First-principles data

Task: estimate the DFT-PBEsol result for Mg2Cd3Se4Te in Imm2.
Answer: average electron effective mass 0.11 m0

Q: What does HISS give for C$_4$H$_{10}$Cl$_2$N$_{10}$Zn in No. 15 (external pressure of 4 GPa) (remark: doubtful)?
A: The average electron effective mass is 8.53 m0.

Q: What does r2SCAN+D3(BJ) give for ordered GeS$_{1.5}$Se$_{0.5}$ in No. 6 (remark: doubtful)?
A: The average electron effective mass is 0.44 m0.

Task: estimate the r2SCAN+D4 result for nitronium nitrate (N2O5) in P63/mmc (at 1 GPa).
Answer: average electron effective mass 7.85 m0

Task: estimate the DFT-r2SCAN result for cesium uranate (Cs$_2$UO$_4$) in No. 65 (remark: doubtful).
Answer: average electron effective mass 6.43 m0

Task: estimate the SOGGA result for ScRbI$_4$O$_{12}$ in No. 5.
Answer: average electron effective mass 1.22 m0

Q: What does HSE06+D3(BJ) give for α-Bi$_2$SeO$_5$ in No. 39 (remark: doubtful)?
A: The average electron effective mass is 0.65 m0.

Task: estimate the DFT-PBEsol result for orthorhombic perovskite bismuth indate in No. 33 (uniaxially strained by +1.6% along [010], zero transverse strain).
Answer: average electron effective mass 0.97 m0

Task: estimate the DFT (LDA) result for Ge$_3$Cl$_4$Br$_2$ in No. 164 (at the lattice parameters of Sn$_3$Cl$_4$Br$_2$).
Answer: average electron effective mass 0.63 m0

Task: estimate the r2SCAN+D3(BJ) result for carbon dioxide (CO$_2$) in No. 166.
Answer: average electron effective mass 0.80 m0

Task: estimate the DFT-HSE06 result for half-Heusler RhThSb.
Answer: average electron effective mass 0.31 m0

Task: estimate the r2SCAN+D3(BJ) result for RnF$_3$ in No. 14.
Answer: average electron effective mass 1.42 m0

Task: estimate the SOGGA result for hexagonal tungsten trioxide in No. 191 (strained +2.25% in shear between [1$\bar{1}$00] and [0001]).
Answer: average electron effective mass 0.24 m0
As measured, unstrained WO3 (P21/c) has an electron mass of 0.9 m_e (298 K, approximate value).

Task: estimate the r2SCAN+rVV10 result for C$_3$H$_{20}$N$_4$Se$_{10}$ in No. 42.
Answer: average electron effective mass 0.99 m0

Task: estimate the TASK result for CH$_3$GeNO in No. 62.
Answer: average electron effective mass 2.09 m0

Q: What does DFT (LDA) give for C16H6F4N2O2 in P21/c (at 4 GPa)?
A: The average electron effective mass is 3.69 m0.

Q: What does DFT-PBEsol give for FeKF$_6$ in No. 148 (at the lattice parameters of KOsF$_6$) (remark: doubtful)?
A: The average electron effective mass is 6.00 m0.

Task: estimate the r2SCAN+D3(BJ) result for ordered W$_{0.75}$Mo$_{0.25}$S$_{1.75}$Te$_{0.25}$ in No. 156.
Answer: average electron effective mass 0.43 m0

Q: What does DFT-r2SCAN give for Ag2Zn2AlGaTe6 in P1?
A: The average electron effective mass is 0.12 m0.

Q: What does DFT-PBEsol give for Na$_2$CaI$_4$ in No. 12 (remark: doubtful)?
A: The average electron effective mass is 0.77 m0.

Task: estimate the DFT-PBEsol result for TaGaPb$_4$O$_8$ in No. 65.
Answer: average electron effective mass 0.33 m0

Task: estimate the optPBE-vdW result for In$_2$AsPS$_6$ in No. 47.
Answer: average electron effective mass 0.63 m0

Task: estimate the DFT-PBEsol result for Al$_2$Ga$_2$B$_3$N$_7$ in No. 160.
Answer: average electron effective mass 0.43 m0

Q: What does WC give for indium selenide bromide (InSeBr) in No. 156?
A: The average electron effective mass is 0.19 m0.

Task: estimate the rVV10 result for C$_6$Br$_2$N$_4$S$_2$ in No. 14 (external pressure of 6 GPa).
Answer: average electron effective mass 1.26 m0

Q: What does DFT-PBEsol give for K2MnS2 in Ibam (+1.5% uniaxial strain along [100], other dimensions held)?
A: The average electron effective mass is 3.87 m0.

Q: What does PBEsol+D3 give for C$_{28}$H$_{12}$F$_4$N$_4$O$_2$S$_2$ in No. 2 (external pressure of 1 GPa) (remark: doubtful: the gap is so narrow that the bands may be inverted)?
A: The average electron effective mass is 1.92 m0.

Q: What does r2SCAN-L give for B$_5$SbAs$_4$ in No. 160?
A: The average electron effective mass is 0.31 m0.

Task: estimate the GLLB-SC result for ordered PbZnS$_{1.5}$Te$_{0.5}$ in No. 38.
Answer: average electron effective mass 0.41 m0

Task: estimate the optB88-vdW result for C10H5ClO3 in P-1 (at 2 GPa).
Answer: average electron effective mass 3.80 m0

Task: estimate the DFT-r2SCAN result for CdHgMgS$_3$ in No. 156 (at the lattice parameters of MgHgZnS$_3$).
Answer: average electron effective mass 0.15 m0

Task: estimate the DFT-PBEsol result for Y$_6$O$_6$TeS$_2$ in No. 162 (at the lattice parameters of Sm$_6$O$_6$TeS$_2$).
Answer: average electron effective mass 0.51 m0